Simulation summary

Within r2SCAN, the (112) surface of TlAuS (P42/nmc) is found to have a surface energy per unit area of 0.2 J m-2.
The (100) surface of AlAs (Pbam) was studied in r2SCAN+rVV10, where its surface energy per unit area equals 0.8 J m-2.
Within r2SCAN, the (103) surface of CoZn2Al6 (I4/mmm) (no spin) is found to have a surface energy per unit area of 1.3 J m-2.
Within r2SCAN+rVV10, a (10-14)-oriented surface of Bi2Sb2Te (#166) is found to have a surface energy per unit area of 0.4 J m-2.
Within r2SCAN, a (210)-oriented surface of CaSe2 (#205) is found to have a surface energy per unit area of 0.5 J m-2.
Within r2SCAN, a (100)-oriented surface of Pb2ThZrO6 (#100) is found to have a surface energy per unit area of 0.9 J m-2.
The (110) surface of Fe3PdN (Pm-3m) was studied in r2SCAN, where its surface energy per unit area equals 2.1 J m-2.
A (210)-oriented surface of ZnBe3Te4 (#5) was studied in r2SCAN, where its surface energy per unit area equals 0.4 J m-2.
Within PBEsol, a (11-21)-oriented surface of TiTa4N6 (#182) is found to have a surface energy per unit area of 2.6 J m-2.
A (001)-oriented surface of ZnCoRhO4 (#74) (no spin) was studied in r2SCAN, where its surface energy per unit area equals 1.7 J m-2.
Within r2SCAN+rVV10, a (111)-oriented surface of alpha-CF4 (#15) is found to have a surface energy per unit area of 0.1 J m-2.
Within r2SCAN, a (111)-oriented surface of FeCo2Si6 (#63) (no spin) is found to have a surface energy per unit area of 1.7 J m-2.